monoclinic ordered W0.75Mo0.25Se1.75Te0.25 (space group Pm), neutral Te antisite on the Se site (site 6 of 7), 24-atom cell, from the pure elements / SevenNet-l3i5 (machine-learned potential) (remark: doubtful: it includes the strain energy of another functional's geometry) / formation energy 0.9 eV